Compound	Space group	Theory	Result
Ga$_{3}$Pt$_{2}$Rh$_{3}$	Immm	r²SCAN	reflectivity for light of wavelength 450 nm 51 %; reflectivity for light of wavelength 550 nm 55 %; reflectivity for light of wavelength 633 nm 59 %; reflectivity for light of wavelength 650 nm 60 %
NbCrCa$_{2}$O$_{6}$	Fm$\bar{3}$m	HSE	computed minimum direct band gap 3.47 eV